DFT results

Calculations on ZrSnS4 (P2/m) (-1% uniaxial strain along [001]) with hybrid DFT (HSE06) yield a calculated lowest direct bandgap of 1.355 eV.
Calculations on WSeTe (R3m) with HSE06@PBE yield a calculated lowest direct bandgap of 1.944 eV.